Simulation summary

Hf2ZrSiO8 (Cmm2) was studied in PBE, where its electron band mass equals 0.75 m0. Within LDA, cubic HfO2 (Fm-3m, cubic) is found to have a unit-cell edge length a of 4.985 Å, a theoretical density of 11.29 g cm⁻³ and an average distance from each atom to its closest neighbor of 2.159 Å. In the lab, it shows a = 5.12 Å (fluorite) and a density of 10.3 g/cm³ (fluorite, high-temperature phase). Within PBEsol, Hg2MgO3 (Cmc21, orthorhombic) is found to have a softest optical mode frequency at q = 0 (negative if unstable) of 32.48 cm⁻¹. Within r2SCAN, AlGa2InSb4 (Pmm2, orthorhombic) (under biaxial strain of -1.6% in the (001) plane) is found to have a mean atomic volume of 30.0 A^3/atom. Within PBEsol, BaB2ZrO6 (R-3) is found to have an electron band mass of 1.31 m0. NbYO4 (P21, monoclinic) was studied in r2SCAN (remark: doubtful: it includes the strain energy of another functional's geometry), where its formation energy per atom equals -3.32 eV per atom. Within PBEsol, PtSi (P63/mmc) (remark: doubtful: it includes the strain energy of another functional's geometry) is found to have a total energy with respect to the Pnma structure of 106.2 meV atom⁻¹. SnZrCa2O6 (P4/mmm, tetragonal) (same cell size and shape as Pb2ZrSnO6) was studied in PBE0@PBE, where its calculated direct gap Eg,dir equals 4.905 eV.